Computed values

BeGa2O4 [R-3, #148] was studied in HSE, where its calculated smallest direct gap equals 4.96 eV.
Be3Hf2O7 [P-421m, #113] was studied in r²SCAN, where its volume equals 9.1 Å3/atom.